Simulation summary

the arsenic–tungsten neutral-atom pair in isolation (lowest-lying state found, classical elastic scattering, repulsive part of the interaction, vs. relative kinetic energy) was studied in scalar-relativistic Hartree-Fock (remark: not checked against measurements), where its momentum transfer cross-section σ$_{mt}$ at a collision energy of 100 eV equals 4.82 Å², its momentum transfer cross-section σ$_{mt}$ at a collision energy of 300 eV equals 3.04 Å², its momentum transfer cross-section σ$_{mt}$ at a collision energy of 1000 eV equals 1.70 Å² and its momentum transfer cross-section σ$_{mt}$ at a collision energy of 3000 eV equals 0.953 Å².